At the rev-vdW-DF2 level, the reaction Mo(PhEt)2* → Mo(cyclo[C(CHCH3)CHCHCHCHCH])(PhEt)* + H* on Mo(110) precovered with 9.1 O per nm² (1.75 nm² cell, PhEt: ethylbenzene) (remark: this method missed its lab check on clean surfaces' barriers; includes a transfer of charge that depends on the cell, and is probably overstated) shows an activation barrier from the adsorbed reactant of 0.70 eV.
At the rev-vdW-DF2 level, MoO(OH)Cl* decomposition to MoO(OH)* + Cl* over Mo/N-terminated β-Mo₂N(001) (remark: this method missed its lab check) shows an activation barrier from the adsorbed reactant of 0.15 eV.
According to optB88-vdW//rev-vdW-DF2, the reaction Al(acac)(CH3)* → Al(CH3)* + acac* on Rh(111) (acac: acetylacetonate) (remark: the same calculation in rev-vdW-DF2 missed its lab check) has an activation barrier from the adsorbed reactant of 1.32 eV.
At the r2SCAN+rVV10//rev-vdW-DF2 level, CC(O)O(ads) → CO₂(ads) + C(ads) on Ir(111) (remark: the same calculation in rev-vdW-DF2 missed its lab check) shows an activation barrier from the adsorbed reactant of 0.52 eV.